Formula; Symmetry; Case; Functional; Remark; Result
MoNbVP3; R3; -; r2SCAN+SOC; -; volume per atom 14.6 Å³ per atom
AlAg2BS4; I-4; -; DFT-LDA; -; electron effective mass 0.22 m₀
Sb2Al2PAs3; R3m; -; DFT-LDA; without LO-TO splitting; highest optical phonon frequency at Γ 376 cm-1
ordered Si0.5Ge0.1Sn0.4; R3m; under an applied pressure of 1 GPa; optB86b-vdW; -; electronic DOS in a window of about ±0.2 eV centered on the Fermi energy 0.028 states/eV per atom